Formula & Symmetry & Theory & Result \\
\hline
YPt7Ge2 & I4/mmm & r²SCAN & ⟨q_Bader⟩(Y) 1.82 e; ⟨q_Bader⟩(Pt) -0.50 e; ⟨q_Bader⟩(Ge) 0.85 e \\
IrSc3 & Immm, No. 71 & r²SCAN & (ρλ)_max (worst transport axis) 15.7 ×10⁻¹⁶ Ω m² \\
OsCrO4 & Cmmm, No. 65 & HSE & theoretical smallest valence-to-conduction band separation at the same k-point 0.76 eV \\
AuTi4C2 & Cmcm, No. 63 & r²SCAN & Re(ε) at 633 nm 3.9; ε″(633 nm) 15 \\
SnCu4La2Ge3 & P-4m2, No. 115 & r²SCAN & bulk elastic modulus 96 GPa \\
CsMgCrF6 & P312 & r²SCAN+U & EFG Vzz (Cs) -14.1 ×10²¹ V/m²; asymmetry parameter η of the Cs EFG tensor 0.00; absolute value of eQV_zz/h at the cesium nucleus 1.17 MHz; max. NQR freq. (Cs) 0.250 MHz; EFG Vzz (Mg) 0.55 ×10²¹ V/m²; asymmetry parameter η of the Mg EFG tensor 0.00 \\
Ni4Y2Ge3Sb & P-4m2, No. 115 & r²SCAN & R at λ = 450 nm 41 %; R at λ = 550 nm 44 %; R at λ = 633 nm 44 %; R at λ = 650 nm 46 % \\
AuPbNaS2 & P2/c, No. 13 & HSE & theoretical energy gap 1.41 eV \\
double perovskite IrYSr2O6 & Fm-3m, No. 225 & r²SCAN & PDOS(EF) of strontium 4d orbitals per eV per atom of Sr 0.050; PDOS(EF) of yttrium 4d orbitals per eV per atom of Y 0.090; PDOS(EF) of iridium 5d orbitals per eV per atom of Ir 1.58; PDOS(EF) of oxygen 2p orbitals per eV per atom of O 0.16 \\
C30H20Cu4N2O16 & P-1 & r²SCAN+rVV10 & cell volume per atom 10.2 Å³/atom \\
SnHgCa2 & Fm-3m, No. 225 & HSE & theoretical smallest valence-to-conduction band separation at the same k-point 0.25 eV; theoretical electronic band gap Eg with SOC included 0.05 eV; theoretical min. direct gap (incl. SOC) 0.11 eV \\
C16H16ClNO2S2 & Pc, No. 7 & r²SCAN+rVV10 shifted to the HSE06 gap & refractive index at 589 nm for light polarized at 42° to a 1.79; real part of the refractive index for E ∥ b at 589 nm 1.92; refractive index at 589 nm at 41° to the c axis 2.11 \\
HfKRbO3 & C2/c, No. 15 & r²SCAN & shortest Hf–O bond length 1.92 angstrom; shortest K–O bond length 2.60 angstrom; shortest Rb–O bond length 2.98 angstrom \\
PtNi6V2 & C2/m, No. 12 & r²SCAN & number of electrons in occupied 3d states per V atom 3.9; occupied V 3d band center relative to the Fermi level -2.47 eV; number of electrons in occupied 3d states per Ni atom 8.8; occupied Ni 3d band center relative to the Fermi level -2.04 eV; number of electrons in occupied 5d states per Pt atom 8.9; occupied Pt 5d band center relative to the Fermi level -4.44 eV \\
CrSrRbCl6 & P-31c, No. 163 & r²SCAN+U+rVV10 & Cr magnetic moment 2.75 μB \\
CeTlNaCl6 & P-31c, No. 163 & HSE & theoretical smallest valence-to-conduction band separation at the same k-point 2.06 eV; theoretical electronic band gap Eg with SOC included 1.91 eV; theoretical min. direct gap (incl. SOC) 1.93 eV \\